Simulation summary

formula & symmetry & case & theory & result \\
\hline
YTaO4 & I-4m2, #119 & - & HSE06+BSE & ground-state direct-exciton binding energy 0.610 eV; excitation energy of the lowest-lying bright excitonic state 3.981 eV; index of refraction at 589 nm (excitons included) 2.198 \\
ordered SnSe0.75Te0.25 & R-3m, #166 & (0001) biaxial strain, ε = +0.75% & GGA-PBEsol & lattice strain Δd/d_0 of the (0001) planes -0.792 % \\
ScAgCr2O8 & I-4m2 & at 2.5 GPa & M06 & computed E_g^dir 2.727 eV \\
Sr2RuGa & R3m, #160 & external pressure of 3 GPa & HSEsol & computed band gap 0.0 eV \\